## MnFeGe (space group Pmmn), (010) facet, terminated by MnFeGe over MnFeGe
r²SCAN results
moment within spheres of topmost atoms (Mn): 3.89 μB
moment within spheres of topmost atoms (Fe): 2.81 μB

## EuPdGa3 (space group Cmcm), (001) surface, ending in half a plane of Ga over EuPdGa
r²SCAN results
moment within spheres of topmost atoms (Eu): 6.83 μB

## Cr3Rh (space group Pm-3n), (100) facet, terminated by a half layer of Cr over Cr2Rh
r²SCAN results
moment within spheres of topmost atoms (Cr): 3.42 μB

## CrPd5As (space group P4/mmm), (101) facet, terminated by a half layer of Pd over Pd and Pd
r²SCAN results
moment within spheres of topmost atoms (Cr): 3.49 μB

## Ru2MnSn (space group Fm-3m), (110) surface, ending in Ru2MnSn over Ru2MnSn
r²SCAN results
moment within spheres of topmost atoms (Mn): 3.89 μB

## tetragonal Heusler Rh2FeSn, (001) facet, terminated by a half layer of FeSn over 2 Rh
r²SCAN results
moment within spheres of topmost atoms (Fe): 3.38 μB
moment within spheres of topmost atoms (Rh): 0.53 μB

## MnTiF6 (manganese hexafluorotitanate) (space group Fm-3m), (100) facet, terminated by F over MnTiF4
r2SCAN+U results
moment within spheres of topmost atoms (Mn): 4.16 μB

## Co2TaAl (space group Fm-3m), (100) facet, terminated by a half layer of Co over TaAl
r²SCAN results
moment within spheres of topmost atoms (Co): 0.98 μB

## WMn2B4 (space group Immm), (112) surface, ending in B over MnB
r²SCAN results
moment within spheres of topmost atoms (Mn): 2.89 μB

## Yb(H2PO2)3 (space group C2/m), (100) surface, ending in H over 2 H, H and P
r2SCAN+rVV10 results
moment within spheres of topmost atoms (Yb): 0.95 μB

## Fe2Co13 (space group P-1), (-113) surface, ending in Fe2Co13 over Fe2Co13
r²SCAN results
moment within spheres of topmost atoms (Co): 1.98 μB
moment within spheres of topmost atoms (Fe): 3.08 μB

## ScCo (space group Pm-3m), (100) surface, ending in half a plane of Co over Sc
r²SCAN results
moment within spheres of topmost atoms (Co): 1.18 μB

## EuCuP (space group P63/mmc), (10-12) surface, ending in CuP over 2 Eu
r²SCAN results
moment within spheres of topmost atoms (Eu): 6.80 μB

## beta-bismuth ferrite (space group Pnma), (110) facet, terminated by Bi over a half layer of O, O and O
r2SCAN+U results
moment within spheres of topmost atoms (Fe): 3.70 μB

## LaCrO3 (space group R-3c), (10-14) surface, ending in O over LaCrO
r2SCAN+U results
moment within spheres of topmost atoms (Cr): 2.27 μB

## CePdSb2 (space group P4/nmm), (101) surface, ending in Sb over PdSb
r²SCAN results
moment within spheres of topmost atoms (Ce): 1.01 μB

## MnPd2 (space group Pnma), (100) facet, terminated by Pd over MnPd
r²SCAN results
moment within spheres of topmost atoms (Mn): 4.27 μB

## NbMoO4 (space group Cmmm), (010) facet, terminated by O over NbMoO2
r2SCAN+U results
moment within spheres of topmost atoms (Mo): 1.61 μB

## BaMn3(P2O7)2 (space group P21/c), (100) facet, terminated by a half layer of MnO2 over O
r2SCAN+U results
moment within spheres of topmost atoms (Mn): 3.94 μB

## CaLaCrWO6 (space group Pc), (010) facet, terminated by 2 O over Ca
r2SCAN+U results
moment within spheres of topmost atoms (Cr): 2.23 μB
moment within spheres of topmost atoms (W): 0.61 μB

## double perovskite Sr2NiUO6, (001) facet, terminated by a half layer of Sr2O2 over 2 O
r2SCAN+U results
moment within spheres of topmost atoms (Ni): 1.63 μB

## Nb2Cr2C3 (space group C2/m), (001) facet, terminated by Cr over C
r²SCAN results
moment within spheres of topmost atoms (Cr): 2.21 μB

## Ni3Te2Se4 (space group C2/m), (100) facet, terminated by Te over Ni
r²SCAN results
moment within spheres of topmost atoms (Ni): 0.05 μB

## GdSnO (space group P4/nmm), (100) facet, terminated by GdSnO over GdSnO
r²SCAN results
moment within spheres of topmost atoms (Gd): 6.80 μB